fcc Cu(111), slab thickness = 4.2 Å by r2SCAN -> density of states within about 0.2 eV of the Fermi level 0.334 states/eV per atom
AlWAs [No. 107] by rSCAN -> density of states within about 0.2 eV of the Fermi level 0.121 states/eV per atom
PdNi(112̄0) [No. 166], slab thickness = 8.1 Å by PBE -> density of states within about 0.2 eV of the Fermi level 1.685 states/eV per atom, spin polarisation near the Fermi level -72.37 %, largest spin moment on one atom 0.915 μB
FeRu, (110)-oriented slab, about 8 Å thick, with nickel in place of the outermost ruthenium by PBE (remark: doubtful) -> density of states within about 0.2 eV of the Fermi level 1.193 states/eV per atom